* InGaSb₂ [Pmc2₁, #26], Al-on-In substitution, substituted fraction x = 1/8: HSE06 hybrid DFT (remark: doubtful: it includes the strain energy of another functional's geometry) substitution energy -0.12 eV
* Ca₂Pt₃AlGe₄ [P4̄m2, #115], neutral Pt antisite on the Ge site (site 3 of 3), 30-atom simulation cell, with respect to the elemental phases: HSE06 hybrid DFT (remark: doubtful: it includes the strain energy of another functional's geometry) formation energy 0.14 eV